{"formula": "Al3Zr12Mg", "sg": "P4/mmm", "case": "Ni incorporated on the Al sublattice (site 2 of 2), substitution level 1/6", "xc": "vdW-DF2", "density of states within about 0.4 eV of the Fermi level [states/eV per atom]": 1.014}
{"formula": "Co4ZrP2", "sg": "P42/mnm", "xc": "PBEsol", "density of states within about 0.4 eV of the Fermi level [states/eV per atom]": 1.070, "spin polarisation near the Fermi level [%]": -7.81, "shear modulus (Hill average) [GPa]": 115.7, "Young's modulus (Hill average) [GPa]": 299.4, "elastic constant C11 [GPa]": 355.9, "elastic constant C12 [GPa]": 195.0}
{"formula": "Co3RhCu4Al8", "sg": "Imm2", "xc": "PBEsol", "density of states within about 0.4 eV of the Fermi level [states/eV per atom]": 0.153, "energy of mixing from RhCuAl2 and CoCuAl2 in the Cmme structure [meV/atom]": 4.274}
{"formula": "V2Zr5C2N5", "sg": "P1", "xc": "r2SCAN-L", "density of states within about 0.4 eV of the Fermi level [states/eV per atom]": 0.394}
{"formula": "L12 Ru3Nb", "sg": "Pm-3m", "case": "Al incorporated on the Ru sublattice, substitution level 1/24", "xc": "optB88-vdW", "density of states within about 0.4 eV of the Fermi level [states/eV per atom]": 1.053}
{"formula": "MoRuCoAl9", "sg": "R3", "case": "Au substituting for Co, 1 in 4", "xc": "PBEsol", "density of states within about 0.4 eV of the Fermi level [states/eV per atom]": 0.358, "spin polarisation near the Fermi level [%]": -29.85, "net spin moment of the cell [μB]": 3.225, "largest spin moment on one atom [μB]": 0.883}
{"formula": "Zn2NiFe", "sg": "P4mm", "case": "neutral Ni on the Zn site (next to 4 Fe and 8 Zn), 32-site supercell", "xc": "r²SCAN", "density of states within about 0.4 eV of the Fermi level [states/eV per atom]": 0.496, "spin polarisation near the Fermi level [%]": -39.11, "net spin moment of the cell [μB]": 27.2, "largest spin moment on one atom [μB]": 3.017}
{"formula": "MnIn3Zn2S8", "sg": "R-3m", "xc": "PBEsol", "density of states within about 0.4 eV of the Fermi level [states/eV per atom]": 0.191, "spin polarisation near the Fermi level [%]": 44.60, "largest spin moment on one atom [μB]": 3.556}
{"formula": "Ga4N3As", "sg": "Pmn21", "case": "neutral vacant Ga site (site 1 of 4), 32-site supercell", "xc": "HSE06", "density of states within about 0.4 eV of the Fermi level [states/eV per atom]": 0.186}
{"formula": "Pt6MnMg5", "sg": "Immm", "xc": "rMS-RPBEl", "density of states within about 0.4 eV of the Fermi level [states/eV per atom]": 0.243, "spin polarisation near the Fermi level [%]": -2.08, "largest spin moment on one atom [μB]": 4.037}
{"formula": "Pd4RuTi3", "sg": "P4/mmm", "case": "Au incorporated on the Pd sublattice (next to 8 Pd, 1 Ru and 5 Ti), substitution level 1/16", "xc": "r2SCAN+SOC", "density of states within about 0.4 eV of the Fermi level [states/eV per atom]": 0.499}
{"formula": "delta-Ni2Al3", "sg": "P-3m1", "case": "Cu incorporated on the Al sublattice (6-fold site), substitution level 1/18", "xc": "PBEsol", "density of states within about 0.4 eV of the Fermi level [states/eV per atom]": 0.340}
{"formula": "MgHfBi", "sg": "I4/mmm", "case": "Cd substituting for Mg, 25% Cd", "xc": "optB88-vdW", "density of states within about 0.4 eV of the Fermi level [states/eV per atom]": 0.440}
{"formula": "Ni2Cu4Pd", "sg": "P-1", "xc": "r²SCAN", "density of states within about 0.4 eV of the Fermi level [states/eV per atom]": 0.872}
{"formula": "GeBi2Se4", "sg": "R-3m", "case": "neutral Se on the Bi site, 28-atom supercell, +0.8% in-plane biaxial strain, (0001)-oriented in the ordered crystal's frame", "xc": "BLYP", "density of states within about 0.4 eV of the Fermi level [states/eV per atom]": 0.429}
{"formula": "Ag5IrSc6", "sg": "Immm", "xc": "HISS", "density of states within about 0.4 eV of the Fermi level [states/eV per atom]": 0.517}
{"formula": "IrTaSi", "sg": "Pnma", "case": "Mo incorporated on the Ta sublattice, substitution level 1/8", "xc": "TM", "density of states within about 0.4 eV of the Fermi level [states/eV per atom]": 0.366}
{"formula": "La5Si2Te", "sg": "Fmmm", "case": "neutral vacant Te site, 32-site supercell", "xc": "PBEsol+D3(BJ)", "density of states within about 0.4 eV of the Fermi level [states/eV per atom]": 1.132}
{"formula": "Ta2TiCr2C5", "sg": "R3m", "case": "vanadium incorporated on the Ti sublattice, substitution level 1/4", "xc": "PBEsol", "remark": "not the ground state; doubtful: the cells may differ in a second way, such as a distortion that only some of them made, so their differences needn't come from the stated change", "density of states within about 0.4 eV of the Fermi level [states/eV per atom]": 0.501, "spin polarisation near the Fermi level [%]": 29.81, "largest spin moment on one atom [μB]": 1.346}
{"formula": "Mg8LaZn4", "sg": "C2/m", "case": "Al substituting for Mg (12-fold site), 1 in 16", "xc": "r2SCAN+SOC", "density of states within about 0.4 eV of the Fermi level [states/eV per atom]": 0.332}
{"formula": "TaMnIr2", "sg": "P4/mmm", "case": "neutral Mn vacancy, 32-atom cell", "xc": "PBEsol", "density of states within about 0.4 eV of the Fermi level [states/eV per atom]": 0.775, "spin polarisation near the Fermi level [%]": -26.84, "net spin moment of the cell [μB]": 12.92, "largest spin moment on one atom [μB]": 2.297}
{"formula": "fcc neptunium dihydride", "case": "Hf incorporated on the Np sublattice, substitution level 1/16", "xc": "LDA", "remark": "not the ground state", "density of states within about 0.4 eV of the Fermi level [states/eV per atom]": 1.575, "spin polarisation near the Fermi level [%]": 78.29, "net spin moment of the cell [μB]": 55.71, "largest spin moment on one atom [μB]": 2.810}
{"formula": "CaYSe2", "sg": "P4/mmm", "xc": "HSE12s", "density of states within about 0.4 eV of the Fermi level [states/eV per atom]": 0.264}
{"formula": "B1 scandium(III) nitride", "xc": "LDA", "density of states within about 0.4 eV of the Fermi level [states/eV per atom]": 0.041}
{"formula": "D022 vanadium trialuminide", "case": "Mn incorporated on the Al sublattice (site 1 of 2), 6.67% Mn-doped", "xc": "PBEsol", "density of states within about 0.4 eV of the Fermi level [states/eV per atom]": 0.486, "spin polarisation near the Fermi level [%]": 10.57, "net spin moment of the cell [μB]": 4.018, "largest spin moment on one atom [μB]": 2.987}
{"formula": "Ag3CuTi4Zr4", "sg": "Cm", "xc": "vdW-DF-C09", "density of states within about 0.4 eV of the Fermi level [states/eV per atom]": 0.878}
{"formula": "In5NiY3", "sg": "P31m", "case": "neutral vacant Y site, 27-site supercell", "xc": "PBEsol", "density of states within about 0.4 eV of the Fermi level [states/eV per atom]": 0.485}
{"formula": "Pt16Ni2Nb9", "sg": "C2/m", "case": "distant dopant pair", "xc": "AM05", "density of states within about 0.4 eV of the Fermi level [states/eV per atom]": 0.597}
{"formula": "Ni2Cu7", "sg": "P-62m", "xc": "optB88-vdW", "density of states within about 0.4 eV of the Fermi level [states/eV per atom]": 0.664}
{"formula": "D022 Pd3Ta", "sg": "I4/mmm", "case": "Al incorporated on the Ta sublattice, substitution level 1/9", "xc": "PBEsol", "density of states within about 0.4 eV of the Fermi level [states/eV per atom]": 0.398}
{"formula": "Pt2YSi", "sg": "Pnma", "xc": "BLYP", "density of states within about 0.4 eV of the Fermi level [states/eV per atom]": 0.372}
{"formula": "Pt10GeSi4", "sg": "C2/m", "case": "Cu incorporated on the Pt sublattice (next to 1 Ge, 6 Pt and 3 Si), 10% Cu-doped", "xc": "r²SCAN", "density of states within about 0.4 eV of the Fermi level [states/eV per atom]": 0.284}